Computed values

B1 N2 Na3 (#12)
functional: HSE06
theoretical least direct gap: 3.06 eV

Cl4 K2 Mg1 (#139)
functional: HSE06
theoretical least direct gap: 6.63 eV

LiGaSe2 (Pna21)
functional: HSE06
theoretical least direct gap: 3.21 eV
observed: band gap = 3.65 eV (single crystal, 298 K)

KCa4Ta3S12 (I-42d)
functional: HSE06
theoretical least direct gap: 3.37 eV

Ge1 Te1 (#186)
functional: r2SCAN+rVV10
theoretical least direct gap: 0.94 eV

KAg2VS4 (I-42m)
functional: r2SCAN
theoretical least direct gap: 0.09 eV

willemite (Zn2SiO4)
functional: HSE06
theoretical least direct gap: 4.84 eV
observed: band gap = 5.4 eV (willemite)

alpha-WO3 (#129)
functional: HSE06
theoretical least direct gap: 1.74 eV
observed: WO3 (P21/c): smallest direct gap = 3.5 eV (direct optical gap, photoelectrochemical)

zinc-blende BePo
functional: r2SCAN
theoretical least direct gap: 2.21 eV

ZrTe2Br2 (C2/m)
functional: HSE06
theoretical least direct gap: 0.82 eV

NaSnI3 (Cm)
functional: r2SCAN+rVV10
theoretical least direct gap: 1.85 eV

Ba1 Cd3 Li1 P3 (#160)
functional: HSE06
theoretical least direct gap: 1.48 eV

As5 Ge5 K1 P2 (#26)
functional: HSE06
theoretical least direct gap: 1.91 eV

H1 K1 S1 (#11)
functional: HSE06
theoretical least direct gap: 4.47 eV

Br2 I4 W1 (#12)
functional: HSE06+D3
theoretical least direct gap: 0.37 eV
density: 6.29 g/cm³

K2Zr(BO3)2 (R-3m)
functional: HSE06
theoretical least direct gap: 5.34 eV
density: 3.32 g/cm³
energy above competing phases: -23 meV/atom

O8 S2 Zr1 (#164)
functional: HSE06
theoretical least direct gap: 5.57 eV

PtO2 (R-3m)
functional: HSE06
theoretical least direct gap: 3.62 eV

S3 Ti1 (#11)
functional: HSE06
theoretical least direct gap: 1.10 eV
observed: band gap = 1.3 eV

F5 K5 O6 Ti3 (#4)
functional: HSE06
theoretical least direct gap: 4.06 eV

HgI2 (Pna21)
functional: r2SCAN+rVV10
theoretical least direct gap: 1.79 eV
observed: HgI2 (red, P42/nmc): band gap = 2.14 eV (polycrystal, 298 K, reflection)

Ba2 Ga1 Ge1 N1 (#11)
functional: HSE06
theoretical least direct gap: 0.81 eV
density: 5.30 g/cm³
energy above competing phases: -39 meV/atom

Cs2 Li1 P1 S4 (#70)
functional: r2SCAN
theoretical least direct gap: 3.14 eV

Cs1 Cu1 In2 S4 (#119)
functional: HSE06
theoretical least direct gap: 1.64 eV